Computed values

[ωB97M-V//PBE0-D3(BJ)] gas-phase reaction SiCl3N(C(CH3)(NCH(CH3)2))(CH(CH3)2) → CH3CH(CH3)NC(CH3)NC(CH3)CH3 + SiHCl3 (remark: not checked against measurements): reaction enthalpy at 298 K = 170.5 kJ/mol
[r2SCAN-D4//ωB97X-D3(BJ)] the gas-phase oxidative addition Ir(acac) + H2 → IrH2(acac), acac: acetylacetonate (remark: the same calculation in ωB97M-V missed its lab check on transition metals' reaction enthalpies): reaction enthalpy at 298 K = -195.7 kJ/mol